[AM05] monoclinic Sr2CaZn9 in C2/m, neutral vacancy on the Sr sublattice (V_Sr), relative to the pure elements, supercell of 36 atoms (remark: doubtful: it includes the strain energy of another functional's geometry): E_f = 2.71 eV
[MS0] orthorhombic RbInPo in Cmcm, (110) slab, 8.9 Å thick film (remark: doubtful: it includes the strain energy of another functional's geometry): E_surf = 0.36 J/m^2
[DFT (r2SCAN)] LuAgTe2 in P-421m, (100) surface, 13.7 Å film: E_surf = 0.45 J/m^2
[PBEsol+DMFT] tetragonal GdFeSi in P4/nmm: largest long-lived d-shell local moment in the paramagnetic state = 0.273 μ_B, instantaneous d-shell moment (maximum over sites) = 1.703 μ_B
[HISS+SOC] ScNbGe, (001) film, roughly 7 angstroms thick, using the ordered phase's crystallographic axes: workfunction = 2.26 eV
[WC] half-Heusler TiPtGe, substitutional Lu on the Pt site (Lu_Pt), sublattice concentration 1/8: net spin magnetic moment per cell = 3 μ_B, maximum local spin moment = 0.923 μ_B
[SOGGA] tetragonal Ti2Pd2In in P4/mbm, (100) slab, 3.7 Å thick film: D(E) averaged from about 0.2 eV below to about 0.2 eV above E_F = 1.590 states/eV per atom
[DFT (LDA)] tetragonal Ti4Nb4Zn in I4/mmm: D(E) averaged from about 0.2 eV below to about 0.2 eV above E_F = 1.253 states/eV per atom
[HSE12s] monoclinic Sc4TiO4Se4 in C2/m: calculated energy gap = 0.70 eV
[DFT (r2SCAN)] CsSnFBr2 in P21/m, (010) surface, 8.7 Å film: E_surf = 0.15 J/m^2
[DFT (r2SCAN)] CaPd6In6 in C2/m, neutral Pd-on-In antisite (14-fold site), 26-atom cell: D(E) averaged from about 0.4 eV below to about 0.4 eV above E_F = 0.440 states/eV per atom
[DFT-PBEsol] tetragonal nickel monoaluminide (NiAl) in I4_1/amd, substitutional Ga on the Al site (Ga_Al), sublattice concentration 1/18: substitution energy = 0.35 eV
[DFT (r2SCAN)] Y2HfP3 in I4/mmm, (110) surface, 13.6 Å film: D(E) averaged from about 0.2 eV below to about 0.2 eV above E_F = 0.260 states/eV per atom
[DFT (LDA)] hexagonal Ge2Bi2Te5 in P-3m1, As substituting for Te (next to 3 Bi and 3 Ge), 1 in 20 (remark: doubtful: it includes the strain energy of another functional's geometry): substitution energy = 0.64 eV
[hybrid DFT (HSE06)] monoclinic Ti2V2C3 in C2/m, (001) slab, 14.8 Å thick film (remark: doubtful): workfunction = 4.13 eV
[HSE12s] monoclinic Ta5Cu in C2/m, (110) slab, 9.6 Å thick film: D(E) averaged from about 0.2 eV below to about 0.2 eV above E_F = 0.731 states/eV per atom
[DFT (r2SCAN)] rhombohedral Ag2Ga3Al6 in R-3m, substitutional Cd on the Ga site (Cd_Ga) (site 1 of 2), sublattice concentration 1/12: unit-cell parameter a = 2.939 angstrom, unit-cell parameter c = 73.35 angstrom, ⟨d⟩ from the doped site to its 12 NNs = 2.919 angstrom, volume change per atom = 0.887 %
[hybrid DFT (HSE06)] tetragonal Ti4Ru5Sn in P4/mmm, (110) slab, 4.3 Å thick film (remark: doubtful: it includes the strain energy of another functional's geometry): E_surf = 2.45 J/m^2
[DFT-PBEsol] tetragonal Ti12AgZn3 in P4/mmm, substitutional Li on the Zn site (Li_Zn) (site 1 of 2), sublattice concentration 1/6: D(E) averaged from about 0.4 eV below to about 0.4 eV above E_F = 1.348 states/eV per atom
[r2SCAN+SOC] monoclinic KTlS in P2_1/m, (100) slab, 16.7 Å thick film: E_surf = 0.20 J/m^2
[DFT (r2SCAN)] InGa4Al2P7 in R3m: calculated largest eigenvalue gap in the neighborhood of the Fermi level = 1.568 eV, calculated gap between the highest occupied and lowest unoccupied levels = 1.568 eV
[DFT (LDA)] orthorhombic In2Ga6As3PSb4 in Fmm2 (remark: doubtful: it includes the strain energy of another functional's geometry): energy of mixing ΔE_mix (reference states: InGa3P2Sb2 and InGa3As2Sb2, both in space group P-4m2) = 0.044 meV per atom
[PBEsol+D3] Li2TeI6, sheet: calculated largest eigenvalue gap in the neighborhood of the Fermi level = 2.170 eV, calculated gap between the highest occupied and lowest unoccupied levels = 2.170 eV
[PET-OMat-S (machine-learned potential)] Rh2CoNi5Ag4 in P1: bulk modulus B = 145 GPa